Calculated properties

compound, symmetry, case, method, remark, result
MnCo2Al, Fm-3m, +2.4% biaxial strain in the (111) plane, GGA-PBEsol, -, electronic density of states near the Fermi level (within about 0.2 eV) 0.572 states/eV per atom; mean Fermi velocity ⟨vF⟩ 1.590 10⁵ m/s; electron spin polarization in an energy window around EF 75.96 %; largest on-site spin moment 2.643 Bohr magnetons; E_strain 18.62 meV per atom; mean in-plane stress (negative in compression) 10.64 GPa
trigonal hafnium tantalum vanadium carbide HfTa2V3C3, No. 156, -, HSE06 hybrid DFT, -, electronic density of states near the Fermi level (within about 0.2 eV) 0.397 states/eV per atom
TiAuCuZn, F-43m, -, HSE06 hybrid DFT, -, electronic density of states near the Fermi level (within about 0.2 eV) 0.314 states/eV per atom; mean Fermi velocity ⟨vF⟩ 5.045 10⁵ m/s; Hill-averaged shear modulus GH 41.64 GPa; aggregate Young's modulus Y (VRH) 113.8 GPa; C11 158.6 GPa; C12 133.8 GPa
tetragonal intermetallic Hf2Sn, No. 140, -, r²SCAN+rVV10+SOC, -, electronic density of states near the Fermi level (within about 0.2 eV) 0.368 states/eV per atom
cubic intermetallic InScCu4, No. 216, -, HISS, -, electronic density of states near the Fermi level (within about 0.2 eV) 0.064 states/eV per atom
tetragonal intermetallic ScTiNi4Al2, No. 123, at the lattice parameters of ScTiCu4Al2, r2SCAN meta-GGA, -, electronic density of states near the Fermi level (within about 0.2 eV) 0.663 states/eV per atom
monoclinic In2S (indium(I) sulfide), No. 12, -, HSE06 hybrid DFT, -, electronic density of states near the Fermi level (within about 0.2 eV) 0.163 states/eV per atom
cubic intermetallic MgScRh4, No. 216, -, HSE06 hybrid DFT, -, electronic density of states near the Fermi level (within about 0.2 eV) 0.592 states/eV per atom
VRuRhPt, Pmmm, -, LDA (VWN), -, electronic density of states near the Fermi level (within about 0.2 eV) 0.602 states/eV per atom; mean Fermi velocity ⟨vF⟩ 4.633 10⁵ m/s
tetragonal intermetallic FeNi5, No. 123, -, HSEsol, -, electronic density of states near the Fermi level (within about 0.2 eV) 0.415 states/eV per atom; electron spin polarization in an energy window around EF -54.51 %; largest on-site spin moment 3.219 Bohr magnetons
trigonal zirconium titanium nitride ZrTiN2, No. 164, -, AM05, -, electronic density of states near the Fermi level (within about 0.2 eV) 0.334 states/eV per atom
tetragonal intermetallic GdTi2Mn3, No. 123, -, GGA-PBEsol, not the ground state, electronic density of states near the Fermi level (within about 0.2 eV) 0.944 states/eV per atom; electron spin polarization in an energy window around EF -53.87 %; Hill-averaged shear modulus GH 47.92 GPa; aggregate Young's modulus Y (VRH) 126.8 GPa; C11 220.6 GPa; C12 55.73 GPa
orthorhombic intermetallic NbInPb, No. 63, -, HSE06 hybrid DFT, -, electronic density of states near the Fermi level (within about 0.2 eV) 0.237 states/eV per atom
rhombohedral strontium gold germanide Sr2Au3Ge, No. 166, +1.5% biaxial strain parallel to (0001), GGA-PBEsol, -, electronic density of states near the Fermi level (within about 0.2 eV) 0.402 states/eV per atom; mean in-plane stress (negative in compression) 1.774 GPa
tetragonal intermetallic SrCaCd, No. 129, -, HSEsol, -, electronic density of states near the Fermi level (within about 0.2 eV) 0.839 states/eV per atom
Ni3C, R-3c, "+2% biaxial strain in the (10-10) plane, other dimensions held", r2SCAN meta-GGA, -, electronic density of states near the Fermi level (within about 0.2 eV) 0.640 states/eV per atom; E_strain 10.56 meV per atom; mean in-plane stress (negative in compression) 8.364 GPa
tetragonal C3 Hf4 N1, No. 123, -, vdW-DF-cx, -, electronic density of states near the Fermi level (within about 0.2 eV) 0.183 states/eV per atom
tetragonal intermetallic V3Ag2, No. 139, -, HSE06 hybrid DFT, -, electronic density of states near the Fermi level (within about 0.2 eV) 0.499 states/eV per atom
monoclinic hafnium zirconium molybdenum silicide HfZrMo2Si2, No. 8, at the lattice parameters of HfZrTa2Si2, r2SCAN meta-GGA, -, electronic density of states near the Fermi level (within about 0.2 eV) 0.588 states/eV per atom; isotropically averaged Drude plasma energy 2.262 eV; ρ0λ averaged over transport directions 29.20 10⁻¹⁶ Ω m²
TaTiC2, Pmmn, -, SG4, -, electronic density of states near the Fermi level (within about 0.2 eV) 0.279 states/eV per atom
orthorhombic intermetallic HfZrCoNi, No. 38, -, SCAN+rVV10, -, electronic density of states near the Fermi level (within about 0.2 eV) 0.789 states/eV per atom; mean Fermi velocity ⟨vF⟩ 2.935 10⁵ m/s
trigonal strontium magnesium gold germanide SrMgAu2Ge2, No. 164, -, GGA-PBEsol, -, electronic density of states near the Fermi level (within about 0.2 eV) 0.348 states/eV per atom; Hill-averaged shear modulus GH 35.62 GPa; aggregate Young's modulus Y (VRH) 91.78 GPa; C11 160.5 GPa; C12 66.47 GPa; C13 38.09 GPa
orthorhombic intermetallic MoCo2, No. 63, -, DFT-LDA, -, electronic density of states near the Fermi level (within about 0.2 eV) 1.144 states/eV per atom
cubic intermetallic NbPt2, No. 227, at the lattice parameters of NbCo2, SCAN, -, electronic density of states near the Fermi level (within about 0.2 eV) 0.663 states/eV per atom
tetragonal intermetallic YZrCu, No. 129, -, HSE06 hybrid DFT, -, electronic density of states near the Fermi level (within about 0.2 eV) 0.532 states/eV per atom
tetragonal intermetallic Zr2Ta2Rh, No. 139, -, r2SCAN meta-GGA, -, electronic density of states near the Fermi level (within about 0.2 eV) 0.952 states/eV per atom; isotropically averaged Drude plasma energy 4.528 eV; in-plane Drude plasma frequency 5.143 eV; intraband plasma energy for polarisation parallel to the c axis 2.934 eV; ρ0λ averaged over transport directions 10.02 10⁻¹⁶ Ω m²; ρ0λ within the basal plane 7.995 10⁻¹⁶ Ω m²
monoclinic S2 Sc3 Se2, No. 12, +2% biaxial strain parallel to (001), GGA-PBEsol, -, electronic density of states near the Fermi level (within about 0.2 eV) 0.295 states/eV per atom; E_strain 7.703 meV per atom; mean in-plane stress (negative in compression) 2.902 GPa
rhombohedral Ge1 Si3, No. 148, "+1% (0001) biaxial strain, out-of-plane dimension fixed", DFT-LDA, -, electronic density of states near the Fermi level (within about 0.2 eV) 0.120 states/eV per atom
orthorhombic intermetallic ZrNi5, No. 65, -, SCAN, -, electronic density of states near the Fermi level (within about 0.2 eV) 1.006 states/eV per atom
cubic intermetallic PtAlSn, No. 216, -, r2SCAN meta-GGA, -, electronic density of states near the Fermi level (within about 0.2 eV) 0.321 states/eV per atom; mean Fermi velocity ⟨vF⟩ 10.46 10⁵ m/s
cubic intermetallic Ti2NbAu, No. 225, -, r2SCAN meta-GGA, -, electronic density of states near the Fermi level (within about 0.2 eV) 0.601 states/eV per atom; mean Fermi velocity ⟨vF⟩ 3.141 10⁵ m/s; isotropically averaged Drude plasma energy 3.103 eV; ρ0λ averaged over transport directions 19.29 10⁻¹⁶ Ω m²
orthorhombic intermetallic Zr2AgZn, No. 25, -, LDA+SOC, -, electronic density of states near the Fermi level (within about 0.2 eV) 0.849 states/eV per atom; mean Fermi velocity ⟨vF⟩ 3.290 10⁵ m/s